We ran Boltzmann equation in PBEsol on K4P2S6 in C2/m (temperature: 300) and found that its orientation-averaged κ_lat at T = 300 K from PBEsol is 0.79 W m-1 K-1.

When RuTaSb in F-43m is calculated with Boltzmann equation in PBEsol, the orientation-averaged κ_lat at T = 300 K from PBEsol is 22.0 W m-1 K-1.